First-principles data

Task: estimate the DD-r2SCANH result for BaSr$_2$ZnSi$_2$O$_8$ (#164).
Answer: calculated E$_g$ (direct) 8.221 eV

Q: What does r²SCAN give for CaCu2GaAl (I-4m2)?
A: The ΔE$_f$ is -0.30 eV/atom.

Task: estimate the r²SCAN result for BNbO$_4$ (#216) (remark: without LO-TO splitting).
Answer: highest phonon wavenumber at q = 0 (without LO–TO splitting) 1134 cm-1

Q: What does HSE give for cubic indium manganese cadmium fluoride In2MnCdF6 (Fm-3m, cubic) (on the lattice of In2MnZnF6)?
A: The maximum spin magnetic moment on a single atom is 4.380 Bohr magnetons.